{"formula": "ordered PbGeS0.5Te1.5", "sg": "R3m, No. 160", "xc": "TASK", "hole conductivity effective mass (directional harmonic mean) [mₑ]": 0.678}
{"formula": "HfTa2WO10", "sg": "P4mm", "xc": "r²SCAN+rVV10", "remark": "doubtful", "hole conductivity effective mass (directional harmonic mean) [mₑ]": 0.595}
{"formula": "Bi7SbSe12", "sg": "Pm, No. 6", "xc": "rVV10", "remark": "doubtful", "hole conductivity effective mass (directional harmonic mean) [mₑ]": 1.183}
{"formula": "InPO4", "sg": "C2221", "xc": "DFT-PBEsol", "hole conductivity effective mass (directional harmonic mean) [mₑ]": 3.333, "VRH shear modulus G [GPa]": 9.09, "E_Hill [GPa]": 19.91, "total-energy difference E − E_I41/amd [meV atom⁻¹]": 53.13, "Poisson's ratio (Voigt–Reuss–Hill average)": 0.096}
{"formula": "ordered AuCd0.5Zn1.5Al0.5Ga0.5S4", "sg": "P1, No. 1", "xc": "TM", "hole conductivity effective mass (directional harmonic mean) [mₑ]": 0.571}
{"formula": "ZnB2O4", "sg": "Cccm, No. 66", "xc": "DFT-r2SCAN", "remark": "doubtful", "hole conductivity effective mass (directional harmonic mean) [mₑ]": 4.666}
{"formula": "AgBO2", "sg": "Cc, No. 9", "xc": "DFT-r2SCAN", "hole conductivity effective mass (directional harmonic mean) [mₑ]": 1.048}
{"formula": "BaSrAsBr", "sg": "R3m", "xc": "DFT (LDA)", "remark": "doubtful", "hole conductivity effective mass (directional harmonic mean) [mₑ]": 1.426}
{"formula": "HgBe3S3Se", "sg": "R3m", "xc": "DFT-r2SCAN", "hole conductivity effective mass (directional harmonic mean) [mₑ]": 0.695}
{"formula": "InGaS3", "sg": "P63/mmc, No. 194", "xc": "DFT-r2SCAN", "hole conductivity effective mass (directional harmonic mean) [mₑ]": 0.122}
{"formula": "ordered Mg0.25Cd0.25Zn0.5S", "sg": "I-42m, No. 121", "xc": "r²SCAN+D3(BJ)", "hole conductivity effective mass (directional harmonic mean) [mₑ]": 0.487}
{"formula": "SrCaMgP2", "sg": "Cmc21", "xc": "r²SCAN+D3(BJ)-ATM", "hole conductivity effective mass (directional harmonic mean) [mₑ]": 0.512}
{"formula": "Rb2PbCd2S4", "sg": "C2/m", "xc": "DFT-r2SCAN", "hole conductivity effective mass (directional harmonic mean) [mₑ]": 1.210}
{"formula": "K3HF2", "sg": "P-3m1, No. 164", "xc": "LAK", "remark": "doubtful", "hole conductivity effective mass (directional harmonic mean) [mₑ]": 4.312}
{"formula": "Li4ZrS4", "sg": "I-42m", "xc": "DFT-r2SCAN", "hole conductivity effective mass (directional harmonic mean) [mₑ]": 1.642}
{"formula": "RbCaSbBr6", "sg": "P312", "xc": "DFT-r2SCAN", "remark": "doubtful: two programs disagree under PBEsol", "hole conductivity effective mass (directional harmonic mean) [mₑ]": 9.167}
{"formula": "GaAl2NP2", "sg": "Imm2", "xc": "DFT-r2SCAN", "hole conductivity effective mass (directional harmonic mean) [mₑ]": 0.522}
{"formula": "BiN2F5", "sg": "Immm, No. 71", "xc": "rVV10", "remark": "doubtful", "hole conductivity effective mass (directional harmonic mean) [mₑ]": 6.815}
{"formula": "Sn3Ge3S3Te2Se", "sg": "Cm, No. 8", "xc": "DFT (LDA)", "remark": "doubtful", "hole conductivity effective mass (directional harmonic mean) [mₑ]": 0.221}
{"formula": "MgSb4O8", "sg": "P-1, No. 2", "xc": "PBEsol+D3(BJ)", "hole conductivity effective mass (directional harmonic mean) [mₑ]": 1.506}
{"formula": "KLi2P", "sg": "R3m, No. 160", "xc": "SCAN", "remark": "doubtful", "hole conductivity effective mass (directional harmonic mean) [mₑ]": 0.624}
{"formula": "LiThNTe", "sg": "R-3m, No. 166", "xc": "DFT-PBEsol", "hole conductivity effective mass (directional harmonic mean) [mₑ]": 0.581, "VRH shear modulus G [GPa]": 39.90, "E_Hill [GPa]": 101.0, "elastic tensor component C11 [GPa]": 129.7, "elastic tensor component C12 [GPa]": 57.62}
{"formula": "YGaP2", "sg": "P-4m2, No. 115", "xc": "GLLB-SC", "hole conductivity effective mass (directional harmonic mean) [mₑ]": 0.751}
{"formula": "CdSb2PbO6", "sg": "R3, No. 146", "xc": "DFT-r2SCAN", "remark": "doubtful", "hole conductivity effective mass (directional harmonic mean) [mₑ]": 4.285}